Calculated properties

Crystal & Symmetry & System & Theory & Acceptor level above the VBM [eV] & Energy separation between the deepest defect level and the nearest band edge [eV] \\
\hline
Ge$_{3}$Si$_{13}$ & P1 & In$_{Ge}$ & r2SCAN, against HSE06's band edges & 0.05 & 0.05 \\
15R-zinc sulphide & - & Sb$_{S}$ & r2SCAN, against HSE06's band edges & 1.61 & 1.61 \\